Computed values

| Formula | Symmetry | Case | Functional | Remark | Formation enthalpy [eV per atom] |
|---|---|---|---|---|---|
| AsSbSe2Te | - | sheet | vdW-DF-cx | doubtful: it includes the strain energy of another functional's geometry | 0.0 |
| LaThAg4 | P6/mmm, No. 191 | 1 + 1 superlattice | PET-OMat-S (machine-learned potential) | - | -0.2 |
| ordered Cd0.25Hg0.25Zn0.5Se0.5Te0.5 | Pm, No. 6 | 1 + 1 superlattice | RPBE | doubtful: it includes the strain energy of another functional's geometry | -0.4 |
| Cu2TlInSe4 | I-4, No. 82 | - | PBE | - | -0.3 |